Computed values

With r²SCAN, we obtain for Pb3Zr5O (space group P6_3/mcm, no. 193) an energy of formation of -0.90 eV/atom. Calculations on IrCsF6 (space group P-1, no. 2) with r²SCAN yield an energy of formation of -2.16 eV/atom. Calculations on CuNiBaSi (space group P-3m1, no. 164) with r²SCAN yield an energy of formation of -0.37 eV/atom. Calculations on La4Sb2AsN2 (space group C2/m) with r²SCAN+rVV10 yield an energy of formation of -1.43 eV/atom.